Computed values

When the reaction Co(acac)3* → Co(CH3C(O)CHC(CH2)O)(acac)2* + H* on Co/Si-terminated CoSi(100) precovered with 1.3 acac per nm² (1.56 nm² cell, acac: acetylacetonate) is calculated with optB88-vdW//rev-vdW-DF2 (remark: the same calculation in rev-vdW-DF2 missed its lab check on clean surfaces' barriers; it binds differently on the clean surface), the ΔΔE_TS (covered − clean, each vs. gas phase) is 1.14 eV.
When an isolated Na atom on a single MoS2 layer is calculated with transition-state theory on HSE06//r2SCAN+rVV10 with r2SCAN+rVV10's prefactor (remark: the same calculation in r2SCAN+rVV10 missed its lab check on barriers; the program warned about an electronic state), the k_hop per path along the easiest direction (T = 25 °C) is 3.2e+10 s⁻¹ and the k_hop per path along the easiest direction (T = 100 °C) is 7.7e+10 s⁻¹.
When chromium at the tungsten position in W2C (No. 162) is calculated with RPBE on r2SCAN geometries (remark: not checked against measurements), the dissolution energy of Cr with elemental bulk Cr and W as reference states is -0.04 eV.
When β-Ga2O3:Mn (C2/m) with [Mn] = 3.2×10²¹ cm⁻³ (8.33% of the Ga sites) (ordered neutral dopants, site CN = 6 (O neighbors), undoped-host lattice (r2SCAN), site sym. m, w/o SOC) is calculated with r²SCAN (remark: not checked against measurements; another form is close in energy, and other methods may prefer it), the percentage contribution of manganese to the conduction band minimum (CBM) is 1.9 % and the CBM spin splitting (minority − majority) is 0.035 eV.